DFT results

Y2Tl5In [I4/mmm, No. 139] was studied in GGA-PBE, where its formation enthalpy equals -0.3 eV per atom.
ordered W0.5Mo0.5O2 [P-6m2, No. 187] was studied in HSE06, where its computed minimum direct band gap equals 2.030 eV.
wurtzite ZnO [P63mc, No. 186] (uniaxial [0001] strain of +2.4%) was studied in HSEsol, where its computed minimum direct band gap equals 2.235 eV. Experimentally, unstrained ZnO (P63mc) has a band gap of 3.2 eV (bulk).
Within GFN1-xTB (tight binding), InGa5P5As [P3m1] (+1% uniaxial strain along [0001]) is found to have a V/N of 23 Å3/atom.
Within GGA-PBEsol, Ge3Si2C3 [P3m1, No. 156] is found to have a formation enthalpy of 1.0 eV per atom.
ordered CdS0.8Te0.2 [R3m, No. 160] was studied in r²SCAN, where its computed energy band gap equals 0.2 eV. As measured, CdS0.8Te0.2 (alloy) has an optical gap of 2.0 eV (film, direct allowed transition, Tauc plot).
TiTaC2 [P2/m, No. 10] (uniaxial [001] strain of -0.75%) was studied in r²SCAN, where its lattice parameter a equals 5.401 Å, its length of lattice vector b equals 3.123 Å, its unit-cell parameter c equals 7.573 Å, its crystallographic density Dx equals 9.860 g/cm^3, its mean NN distance equals 2.174 Å and its min. Ti–1NN distance equals 2.160 Å.
Within PBE+D3(BJ), Mo2SSe2Te [P3m1, No. 156] (at p = 2 GPa) is found to have a lattice parameter a of 3.274 Å, a unit-cell parameter c of 12.56 Å, a crystallographic density Dx of 7.259 g/cm^3, a mean NN distance of 2.513 Å, a min. Te–1NN distance of 2.690 Å and a distance from tellurium to the furthest atom in its first coordination sphere of 2.690 Å.
Within PET-OMAD-S (machine-learned potential), Cu6ZnGe [P-6m2] is found to have a bulk modulus K of 134 GPa.
In4NPAs2 [R3m] was studied in PET-OMat-S (machine-learned potential), where its elastic stiffness c44 equals 24.14 GPa, its Poisson's ratio (Voigt–Reuss–Hill average) equals 0.302, its estimated Vickers hardness (empirical correlation) equals 3.988 GPa, its longitudinal wave speed cL in a polycrystal equals 4.163 km/s, its vt (polycrystal) equals 2.216 km/s and its θD^el equals 251.3 K.
VSi [Pnma, No. 62] was studied in r²SCAN, where its formation enthalpy equals -0.4 eV per atom.
Within GGA-PBEsol, MgSnO2 [P4/mmm] is found to have a formation enthalpy of -1.3 eV per atom.